[DD-PBE0 on HSE06 geometries] 4H-SiC, Si vacancy neighboring Cl substituting for C (V_Si–Cl_C), 4H polytype, charge +1, spin 1, on the hexagonal site of Si and the quasi-cubic site of C, about Cs symmetry, nucleus: C with 3 Si at 1.82 to 1.83 Å, 3.33 Å from the atom with the most spin: isotropic ¹³C hyperfine coupling a = 51.8 MHz, axial ¹³C hyperfine coupling b (A∥ = a + 2b) = 19.0 MHz, net spin on the atom (in its Voronoi cell) = 0.438 electrons
[r2SCAN ΔSCF on HSE06 geometries] amorphous Al2O3 capped with amorphous ZrO2, O atom (bonded to 3 Zr at 2.09 to 2.20 Å; 3.2 Å from the defect's centre; 2.5 Å into the amorphous ZrO2 from the interface) at an O vacancy (charge +2; 0.3 Å into the amorphous Al2O3 from the interface) in a stack (remark: atoms' shifts narrowly missed their lab check; one small model of the interface; includes a wider rearrangement of the stack; atoms move off their sites; the defect has rebonded away from its first site; not converged with the cell's size): core-level O 1s binding-energy shift (relative to the same atom without the defect) = 0.90 eV
[optB88-vdW//rev-vdW-DF2] H atom transfer from adsorbed CH3CH2CH to the Al-terminated RuAl(100) surface, leaving CH3CH2C* (remark: the same calculation in rev-vdW-DF2 missed its lab check): activation barrier from the adsorbed reactant = 1.52 eV
[ωB97M-V//ωB97X-D3(BJ)] the gas-phase dissociative electron attachment e⁻ + W(NMe2) → W⁻ + NMe2 (remark: not checked against measurements): thermochemical threshold energy at 0 K = 2.54 eV
[PBEsol] polar orthorhombic (Pca21) HfO2 with 12.5% Si on the cation sites, the dopants filling adjacent cation planes in turn, normal to the a axis, σ = 0, Hf28Si4O64 supercell (remark: not checked against measurements): lattice constant a = 5.175 Å, lattice constant b = 4.974 Å, lattice constant c = 5.020 Å
[RPBE//rev-vdW-DF2] Ru(cyclo[CH2CHCHCHCHCH])(CO)3 adsorbed on Ru(0001) precovered with 7.5 CO per nm², surface cell area 1.59 nm² (remark: the same calculation in rev-vdW-DF2 missed its lab check on clean surfaces; an adsorbed state may be short-lived; it binds differently on the clean surface): change in adsorption energy from the clean surface (positive if weaker) = 2.00 eV
[r2SCAN] wurtzite GaN with Sc on 41.7% of the cation sites, (0001) film at +3% biaxial strain, one quasi-random Ga28Sc20N48 cell, uniform polarization reversal through the layered hexagonal structure: spontaneous polarization (half the charge switched along c) = 92.1 μC/cm²
[PBE0-D3(BJ)//ωB97X-D3(BJ)] gaseous Ru(CO)3(CNMe), name: tricarbonyl(methyl isocyanide)ruthenium (remark: not checked against measurements): vertical ionization energy = 7.56 eV, adiabatic ionization energy = 6.66 eV, vertical electron affinity = 0.83 eV, adiabatic electron affinity = 1.33 eV, anion vertical detachment energy = 2.08 eV
[B2GP-PLYP-D3(BJ)//ωB97X-D3(BJ)] gas-phase dissociation C5F10O → i-C3F7 + CF3CO, parent molecule: perfluoro(3-methyl-2-butanone) (remark: not checked against measurements): bond dissociation energy at 0 K = 3.18 eV
[harmonic transition-state theory on rev-vdW-DF2] surface step MoBr4* + Si* → MoBr3* + SiBr* on the (110) face of molybdenum (remark: this method missed its lab check on barriers; the barrier may be far too high, as the path may not begin at the reactant's lowest pose; only an estimate, as no saddle converged; a reactant or product has no intact minimum): log10 of the forward rate constant in s⁻¹ (200 °C, per site at unit coverages) = -4.0, log10 of the forward rate constant in s⁻¹ (300 °C, per site at unit coverages) = -1.1, log10 of the forward rate constant in s⁻¹ (400 °C, per site at unit coverages) = 1.0
[rev-vdW-DF2] CoCl2* + SiCl3* → CoCl* + SiCl4* on CoSi(100) (Co/Si termination): Co-Cl distance in the transition state (breaking bond) = 3.12 Å, Cl-Si distance in the transition state (forming bond) = 2.57 Å, magnitude of the transition state's imaginary frequency (rigid slab) = 37 cm-1, net Bader charge on the adsorbate in the transition state = -1.11 e, zero-point correction to the forward barrier = -0.02 eV
[r2SCAN] monoclinic HfO2, Na substituting for Hf (Na_Hf), total spin moment of 0 μB in the -1 charge state and 1 μB in the -2 charge state (remark: one charge is never the lowest (negative U); from an extrapolated curve; such values missed their lab check): relaxation energy (charge -1, from the geometry of charge -2) = 2.24 eV, relaxation energy (charge -2, from the geometry of charge -1) = 4.49 eV
[rev-vdW-DF2//r2SCAN+rVV10] amorphous SiO2 with 4.1 OH per nm², reaction O-H* + SiH4 → O-SiH3* + H2 (first ligand exchange), 1.45 nm² cell (remark: r2SCAN+rVV10 missed its lab check on barriers; one patch of a glass that a learned potential made): activation barrier (from the adsorbed state) = 1.48 eV, transition-state energy (relative to the separated reactants) = 1.17 eV, reverse barrier (from the adsorbed products) = 2.03 eV, overall barrier (largest rise from any state to a later one, desorption included) = 1.48 eV
[r2SCAN + harmonic transition-state theory] IrSi (#62), interstitial C diffusion, along [010], the slowest diffusion direction (remark: not checked against measurements): log10 of the diffusivity in m²/s (100 °C) = -27.7, log10 of the diffusivity in m²/s (400 °C) = -18.1, log10 of the diffusivity in m²/s (800 °C) = -13.7, activation energy of diffusion (Arrhenius slope at 400 °C) = 1.59 eV, log10 of the diffusion prefactor D0 in m²/s (400 °C) = -6.2
[one-shot HSE06 on r2SCAN+rVV10 orbitals and geometries] free-standing Hf0.5Zr0.5O2 slab (parent phase: monoclinic P21/c, orientation: (-101), cation layers: 8), alternating planes of hafnium and zirconium, uptake of 2 H2O per 35 Å² cell on each face (remark: not checked against measurements; sensitive to the arrangement of H; the k-mesh can miss a band edge): ionisation energy (mean of both faces) = 7.36 eV, electron affinity (mean of both faces) = 1.80 eV, computed band gap (counting any surface states) = 5.56 eV
[LDA] polar orthorhombic (Pca21) HfO2 with In on 6.25% of the cation sites and Nb on 6.25% of the cation sites, stress-free, one quasi-random Hf28In2Nb2O64 cell, single domain, axis 1 the long one and 3 along the polarization as counted from fluorite (remark: not checked against measurements): elastic constant C11 = 409 GPa, elastic constant C22 = 408 GPa, elastic constant C33 = 392 GPa, elastic constant C23 = 140 GPa, elastic constant C13 = 128 GPa, elastic constant C12 = 166 GPa